DFT results

Within B3LYP-D4/C-PCM, the third transition state in the aqueous cleavage of the Ti-N bond of Ti(OH)3-NHTi(OH)3 (a cluster model of the oxidised surface of a nitride of Ti) by HF2⁻ (3 further explicit waters, etchant at 1 mol/L, a path on which the metal first binds the new group; at this point: Ti-N breaks) is found to have a length of the Ti–N bond to the leaving group of 3.152 Å and an absolute value of the imaginary frequency of 72 cm^-1.

Within ωB97X-D3(BJ), gaseous Ti(NCO)(OMe)3⁻ (doublet, anion of: (isocyanato)trimethoxotitanium) is found to have an internuclear separation R(Ti–N) of 2.064 Å, a shortest Ti–O bond length (central atom to ligand) of 1.881 Å, a longest Ti(center)–O(ligand) distance of 1.909 Å, a min ∠N-Ti-O of 103 °, a maximum N–Ti–O valence angle of 108 ° and an O-Ti-O bond angle (min.) of 108 °.

the first transition state in the aqueous cleavage of the Ti-N bond of Ti(OH)3-NH2 (a cluster model of the oxidised surface of a nitride of Ti) by HF with H3O⁺ (3 further explicit waters, etchant at 1 mol/L, its parts already together, a path on which the metal first binds the new group; at this point: Ti-F forms and 2 H transfers) was studied in B3LYP-D4/C-PCM, where its length of the Ti–N bond to the leaving group equals 2.174 Å, its absolute value of the imaginary frequency equals 262 cm^-1, its length of the partially formed Ti-F bond equals 2.486 Å and its angle between the incoming and leaving groups at the reaction center equals 77 °.

Within ωB97X-D3(BJ), the product complex of the gas-phase reaction Ti(N(CH3)2)4 + cyclo[NHSiH2NHSiH2] → Ti(cyclo[NSiH2NHSiH2])(N(CH3)2)3 + HN(CH3)2 (singlet; second reactant: a molecular model of a silazane ring of two Si; surface modeled: silicon nitride) is found to have a distance between the Ti and N atoms whose bond is broken in the reaction of 2.31 Å, a bond order (Mayer) of the Ti–N bond broken on going from reactants to products of 0.41, a distance between the H and N atoms whose bond is broken in the reaction of 2.78 Å, a bond order (Mayer) of the H–N bond broken on going from reactants to products of 0.00, a Ti-N internuclear distance for the bond formed in going from reactants to products of 1.86 Å and a Mayer bond order of the new Ti–N bond made by the reaction of 1.14.

gaseous Ti(NEtMe)⁺ (triplet, rearranged, cation of: (ethylmethylamido)titanium) was studied in ωB97X-D3(BJ), where its internuclear separation R(Ti–N) equals 1.858 Å.

Within ωB97X-D3(BJ), the reactant complex of the gas-phase silylation Ti(N(CH3)2)4 + SiH4 → Ti(N(CH3)2)3(SiH3) + HN(CH3)2 (singlet state) is found to have a distance between the Ti and N atoms whose bond is broken in the reaction of 1.90 Å, a bond order (Mayer) of the Ti–N bond broken on going from reactants to products of 0.94, a distance between the H and Si atoms whose bond is broken in the reaction of 1.48 Å, a bond order (Mayer) of the H–Si bond broken on going from reactants to products of 0.94, a Ti-Si internuclear distance for the bond formed in going from reactants to products of 4.15 Å and a Mayer bond order of the new Ti–Si bond made by the reaction of 0.03.

gaseous Ti(NEtMe) (name: (ethylmethylamido)titanium) was studied in ωB97X-D3(BJ) (remark: a ground state's spin is unsure), where its internuclear separation R(Ti–N) equals 1.930 Å.

the second intermediate in the aqueous cleavage of the Ti-N bond of Ti(OH)3-NHTi(OH)3 (a cluster model of the oxidised surface of a nitride of Ti) by oxalic acid (3 further explicit waters, etchant at 1 mol/L, a path on which the metal first binds the new group; at this point: with the bond whole and a new group other than water on the metal) was studied in B3LYP-D4/C-PCM, where its length of the Ti–N bond to the leaving group equals 2.137 Å.

gaseous Ti(NCO)(OMe)3 was studied in PBE0-D3(BJ), where its Ti-N bond distance, center to ligand equals 1.926 Å, its Ti-O bond distance, center to ligand equals 1.771 Å, its IAO net atomic charge on the central titanium atom equals 1.49 e and its QTAIM atomic charge q(Ti) at the central atom equals 2.32 e.

Within ωB97X-D3(BJ), the gas-phase protolysis TiI4 + (CH3)3CNH2 → Ti((CH3)3CNH)I3 + HI is found to have a distance between the newly bonded Ti and N atoms in the first product of 1.81 Å, a MBO of the newly formed Ti–N bond in product 1 of 1.34, a Ti Hirshfeld charge (first product) of 0.28 e, a d(H–I) of the new bond in the second product of 1.61 Å and a Mayer bond order (MBO) of the newly formed H–I bond in the second product of 0.99.

the product complex of the gas-phase ligand exchange Ti(N(CH3)2)4 + Si2H6 → TiH(N(CH3)2)3 + CH3N(CH3)SiH2SiH3 (singlet state) was studied in ωB97X-D3(BJ), where its distance between the Ti and N atoms whose bond is broken in the reaction equals 2.21 Å, its bond order (Mayer) of the Ti–N bond broken on going from reactants to products equals 0.36, its distance between the Si and H atoms whose bond is broken in the reaction equals 1.86 Å, its bond order (Mayer) of the Si–H bond broken on going from reactants to products equals 0.29, its Ti-H internuclear distance for the bond formed in going from reactants to products equals 1.80 Å and its Mayer bond order of the new Ti–H bond made by the reaction equals 0.54.

Within B3LYP-D4/C-PCM, the intermediate in the aqueous cleavage of the Ti-N bond of Ti(OOH)(OH)2-NHTi(OH)3 (a cluster model of titanium nitride in peroxide) by HF with H3O⁺ (3 further explicit waters, etchant at 1 mol/L, its parts already together, a path on which the metal first binds the new group; at this point: with the bond whole and a new group other than water on the metal) is found to have a length of the Ti–N bond to the leaving group of 2.224 Å, a d(Ti–F) of the new bond of 1.843 Å and a new bond–leaving group bond angle of 170 °.